According to PBEsol+DMFT at 600 K with a fixed double counting, paramagnetic, YMgCo2 in Pmma (double counting: fixed, bands: pbesol, kelvin: 600) has an E$_{g}$ (DMFT, paramagnetic) of 0.0 eV, a mass enhancement m*/m from DFT+DMFT of 1.94, a Sommerfeld coefficient γ per formula unit from DMFT of 46.3 mJ/(mol K²), a largest long-lived local moment along one axis in paramagnetic DMFT of 0.67 μB and a largest equal-time local moment along one axis in DMFT of 1.53 μB.

At the r²SCAN+U level, V$_{2}$SiO$_{6}$ in P2$_{1}$/c shows a density of 3.96 g/cm3.

According to r²SCAN, GaGe3N5 in P21 has a calculated direct band gap of 2.74 eV.

At the r²SCAN level, the (100) surface of Ni3CoO4 in Cmmm shows a surface energy γ of 1.07 J m⁻².

According to r²SCAN, HgGaAsTe in P3m1 has a volume per atom of 28.4 Å3/atom.

At the r²SCAN+U level, GaRuNbO$_{6}$ (gallium ruthenium niobium oxide) in P-1 shows a heat of formation of -2.11 eV atom⁻¹.

According to r²SCAN, Cu$_{2}$Cd$_{2}$O$_{5}$ (copper cadmium oxide) in I4$_{1}$/amd has a density of 6.33 g/cm3, an E$_{compound}$ − E$_{competing}$ phases of 130 meV atom⁻¹ and an E$_{coh}$ of 3.51 eV atom⁻¹.

According to r²SCAN, Cu3MoO6 in P21/c has a volume per atom of 12.7 Å3/atom.

According to r²SCAN, Li$_{2}$CaNiS$_{3}$ (lithium calcium nickel sulfide) in R3m has a density of 2.93 g/cm3, an E$_{compound}$ − E$_{competing}$ phases of 98 meV atom⁻¹ and an E$_{coh}$ of 4.07 eV atom⁻¹.

According to r²SCAN, HfTa4C4As in P63/mmc has a magnetization M of 0.00 μB per atom.

At the r²SCAN+U level, BaMo$_{2}$O$_{4}$ (barium molybdenum oxide) in Fd-3m shows a modulus of rigidity (G) of 24 GPa and a Young's modulus of 67 GPa.

At the r²SCAN+U+rVV10 level, FeWCl$_{6}$ (iron tungsten chloride) in P-31m shows a bulk modulus B$_{0}$ of 16 GPa.

According to r²SCAN+U, the (11-20) facet of BaMnF$_{6}$ (barium manganese fluoride) in R-3m has an E$_{vac}$ − E$_{VBM}$ of 9.11 eV.

According to r²SCAN+U+rVV10, TiW2O7 in Pnna (remark: the magnetic order is undecided) has a maximum local magnetic moment of 0.46 μB, a magnetic polarization J of 0.21 T and an E(lowest non-FM order) − E(FM) of 0.0 meV per magnetic atom.

According to r²SCAN+U, a (100)-oriented MgVSiO$_{4}$ surface in Imma has an E$_{vac}$ − E$_{VBM}$ of 3.48 eV.

According to r²SCAN, the (110) surface of NbMoMnB2 in P4/mbm has a surface energy γ of 3.18 J m⁻².